Calculated properties

r2SCAN+SOC run on triclinic Ag3 Ba3 Mg1 (#2), neutral point defect V_Ba (7-fold site), vs. pure elements, 28 atoms/cell (remark: doubtful: it includes the strain energy of another functional's geometry) finished: formation energy = 1.66 eV
r²SCAN run on tetragonal Na₃SbS₄ (#114), neutral point defect Hᵢ, vs. pure elements, 32 atoms/cell finished: formation energy = 0.93 eV
GGA-PBEsol run on rhombohedral Ge1 Si1 (#160), neutral point defect V_Si (site 8 of 8), supercell size: 48 atoms, chemical potential limit: Si-rich (remark: doubtful) finished: formation energy = 2.30 eV
GGA-PBEsol run on Li2S (Pnma), neutral Li vacancy (3-fold site), 48-atom cell, Li-rich finished: formation energy = 3.09 eV